DFT results

compound & symmetry & expt. & theory & result \\
\hline
NaSn5 & P-421m & - & r²SCAN & calculated density 5.68 g cm⁻³; formation energy with respect to competing phases 26 meV/atom; cohesive energy 2.97 eV per atom; DOS(EF) 0.16 per eV per atom \\
Bi12RuO20 & #197 & - & r²SCAN & calculated density 9.08 g cm⁻³; formation energy with respect to competing phases 41 meV/atom; cohesive energy 3.98 eV per atom \\
titanium(IV) sulfide & #166 & TiS2 (P-3m1): density 3.22 g/cm³ (293 K) & optB86b-vdW & calculated density 3.00 g cm⁻³; formation energy with respect to competing phases 27 meV/atom; DOS(EF) 0.10 per eV per atom \\
TaNiAs & Pnma & - & r2SCAN+rVV10 & calculated density 12.54 g cm⁻³; formation energy with respect to competing phases 26 meV/atom; cohesive energy 5.88 eV per atom; DOS(EF) 0.12 per eV per atom \\
CuNi2Mn3(PO4)6 & #146 & - & r²SCAN & calculated density 3.72 g cm⁻³; formation energy with respect to competing phases 54 meV/atom; cohesive energy 5.10 eV per atom \\
Mg2GaSbO6 & #146 & - & r²SCAN & calculated density 5.30 g cm⁻³; formation energy with respect to competing phases -1 meV/atom; cohesive energy 4.90 eV per atom \\
Sr3Ta2O7 & #139 & - & r²SCAN & calculated density 7.31 g cm⁻³; formation energy with respect to competing phases 78 meV/atom; cohesive energy 6.53 eV per atom; DOS(EF) 0.20 per eV per atom \\
AgZn2GaSe4 & #82 & - & r²SCAN & calculated density 5.45 g cm⁻³; cohesive energy 3.02 eV per atom \\
Gd3AlO & P4/mbm & - & r²SCAN & calculated density 7.71 g cm⁻³; formation energy with respect to competing phases 22 meV/atom; cohesive energy 5.12 eV per atom; DOS(EF) 0.37 per eV per atom \\
ZrTi2O6 & #1 & ZrTi2O6 (srilankite, Pbcn): density 4.77 g/cm³ & r²SCAN & calculated density 4.79 g cm⁻³; formation energy with respect to competing phases 32 meV/atom; cohesive energy 7.00 eV per atom \\
Hg4BeS5 & #82 & - & r2SCAN+rVV10 & calculated density 7.11 g cm⁻³; formation energy with respect to competing phases 50 meV/atom; cohesive energy 2.61 eV per atom \\
niobium mononitride & #189 & NbN (B1 (NaCl), Fm-3m): density 8.43 g/cm³; NbN (NaCl type, Fm-3m): cohesive energy 7.405 eV per atom & r²SCAN & calculated density 7.75 g cm⁻³; formation energy with respect to competing phases -103 meV/atom; cohesive energy 6.95 eV per atom; DOS(EF) 0.12 per eV per atom \\
Ag3O & #162 & - & r²SCAN & calculated density 9.24 g cm⁻³; formation energy with respect to competing phases -15 meV/atom; cohesive energy 2.98 eV per atom; DOS(EF) 0.14 per eV per atom \\
scheelite-type barium tungsten oxide & - & density 6.4 g/cm³ (tetragonal) & r²SCAN & calculated density 6.33 g cm⁻³; formation energy with respect to competing phases -91 meV/atom; cohesive energy 6.44 eV per atom \\
MnFeCo2 & #225 & - & r²SCAN & calculated density 8.26 g cm⁻³; formation energy with respect to competing phases 19 meV/atom; cohesive energy 4.54 eV per atom; DOS(EF) 0.39 per eV per atom \\
Ta4N5 & #87 & - & DFT-LDA & calculated density 13.55 g cm⁻³; formation energy with respect to competing phases 32 meV/atom; DOS(EF) 0.17 per eV per atom \\